Calculated properties

Task: estimate the TASK on r²SCAN geometries result for the β polymorph of Ga2O3 (C2/m) with 6.3×10²⁰ vanadium atoms per cm³ in place of 1.67% of its gallium atoms (periodic supercell, dopant charge state q = 0, site next to 6 O, undoped r2SCAN cell parameters, SOC not included) (remark: not checked against measurements).
Answer: calculated mean energy of the third-lowest majority-spin V d level in the gap (above the valence band edge) 3.47 eV, calculated bottom of the third-lowest majority-spin V d level in the gap (above the valence band edge) 3.47 eV, calculated top of the third-lowest majority-spin V d level in the gap (above the valence band edge) 3.47 eV, filling of the third-lowest majority-spin V d level in the gap 0.0 % and share on V of the third-lowest majority-spin V d level in the gap 89 %